According to r2SCAN molecular dynamics, the Ge knock-on in ordered Si0.5Ge0.5 (F-43m) (144-atom simulation box at 0 K, 4 bonded Si neighbours, knock-on along [1 0.08 0.09] at 55° to the direction towards one of them, Si atom 4.4 Å forward along the recoil axis and 1.4 Å off it) (remark: not checked against measurements; from the kinematics of one head-on collision with a free atom) has a minimum hydrogen ion kinetic energy to reach the recoil threshold for any stable defect of 365 eV, a minimum helium ion kinetic energy to reach the recoil threshold for any stable defect of 99.5 eV, a minimum boron ion kinetic energy to reach the recoil threshold for any stable defect of 43.7 eV, a minimum fluorine ion kinetic energy to reach the recoil threshold for any stable defect of 30.0 eV, a minimum argon ion kinetic energy to reach the recoil threshold for any stable defect of 21.5 eV and a minimum arsenic ion kinetic energy to reach the recoil threshold for any stable defect of 19.7 eV.

According to r2SCAN molecular dynamics, the Al knock-on in AlN (P6_3mc) (wurtzite, PKA bonded to 4 N, 192-atom supercell at 0 K, recoil direction [-0.51 0.89 -0.38 -1], 42° from the direction to a bonded neighbor, impact parameter 0.5 Å with the N atom 4.3 Å ahead) (remark: not checked against measurements; from the kinematics of one head-on collision with a free atom) has a minimum hydrogen ion kinetic energy to reach the recoil threshold for any stable defect of 354 eV, a minimum helium ion kinetic energy to reach the recoil threshold for any stable defect of 109 eV, a minimum boron ion kinetic energy to reach the recoil threshold for any stable defect of 60.1 eV, a minimum fluorine ion kinetic energy to reach the recoil threshold for any stable defect of 50.6 eV, a minimum argon ion kinetic energy to reach the recoil threshold for any stable defect of 51.0 eV and a minimum arsenic ion kinetic energy to reach the recoil threshold for any stable defect of 63.1 eV.

At the r2SCAN molecular dynamics level, a recoiling Mg atom in MgO (Fm-3m) (bonded to 6 O, 184-atom cell at 0 K, kicked along [-0.03 0.87 1], 41° from pointing at a bonded neighbour, on a line that passes 0.2 Å from the Mg atom 3.0 Å ahead) (remark: this method missed its lab check in oxides; may depend on the cell's size, as an interstitial ended nearer an image of its vacancy; from the kinematics of one head-on collision with a free atom) shows a minimum hydrogen ion kinetic energy to reach the recoil threshold for any stable defect of 245 eV, a minimum helium ion kinetic energy to reach the recoil threshold for any stable defect of 77.0 eV, a minimum boron ion kinetic energy to reach the recoil threshold for any stable defect of 43.9 eV, a minimum fluorine ion kinetic energy to reach the recoil threshold for any stable defect of 38.0 eV, a minimum argon ion kinetic energy to reach the recoil threshold for any stable defect of 39.8 eV and a minimum arsenic ion kinetic energy to reach the recoil threshold for any stable defect of 50.6 eV.

At the r2SCAN molecular dynamics level, a recoiling Si atom in Si (Fd-3m) (bonded to 4 Si, 144-atom cell at 0 K, kicked along [1 0.47 0.85], 16° from pointing at a bonded neighbour, on a line that passes 0.7 Å from the Si atom 2.3 Å ahead) (remark: not checked against measurements; may be too low, as the damage wasn't relaxed; from the kinematics of one head-on collision with a free atom) shows a minimum hydrogen ion kinetic energy to reach the recoil threshold for any stable defect of 102 eV, a minimum helium ion kinetic energy to reach the recoil threshold for any stable defect of 31.4 eV, a minimum boron ion kinetic energy to reach the recoil threshold for any stable defect of 17.1 eV, a minimum fluorine ion kinetic energy to reach the recoil threshold for any stable defect of 14.2 eV, a minimum argon ion kinetic energy to reach the recoil threshold for any stable defect of 14.1 eV and a minimum arsenic ion kinetic energy to reach the recoil threshold for any stable defect of 17.3 eV.

According to r2SCAN molecular dynamics, a recoiling N atom in Si3N4 (β-Si3N4 structure, on a threefold axis, bonded to 3 Si, 182-atom cell at 0 K, kicked about 3° off [0001], 87° from pointing at a bonded neighbour, on a line that passes 0.1 Å from the N atom 2.9 Å ahead) (remark: not checked against measurements; from the kinematics of one head-on collision with a free atom) has a minimum hydrogen ion kinetic energy to reach the recoil threshold for any stable defect of 65.5 eV, a minimum helium ion kinetic energy to reach the recoil threshold for any stable defect of 23.7 eV, a minimum boron ion kinetic energy to reach the recoil threshold for any stable defect of 16.7 eV, a minimum fluorine ion kinetic energy to reach the recoil threshold for any stable defect of 16.8 eV, a minimum argon ion kinetic energy to reach the recoil threshold for any stable defect of 21.3 eV and a minimum arsenic ion kinetic energy to reach the recoil threshold for any stable defect of 30.9 eV.

According to r2SCAN molecular dynamics, the C knock-on in C (Fd-3m) (184-atom simulation box at 0 K, 4 bonded C neighbours, knock-on along [-1 -0.48 0.9] at 16° to the direction towards one of them, C atom 1.5 Å forward along the recoil axis and 0.4 Å off it) (remark: not checked against measurements; from the kinematics of one head-on collision with a free atom) has a minimum hydrogen ion kinetic energy to reach the recoil threshold for any stable defect of 188 eV, a minimum helium ion kinetic energy to reach the recoil threshold for any stable defect of 71.7 eV, a minimum boron ion kinetic energy to reach the recoil threshold for any stable defect of 53.9 eV, a minimum fluorine ion kinetic energy to reach the recoil threshold for any stable defect of 56.7 eV, a minimum argon ion kinetic energy to reach the recoil threshold for any stable defect of 75.7 eV and a minimum arsenic ion kinetic energy to reach the recoil threshold for any stable defect of 113 eV.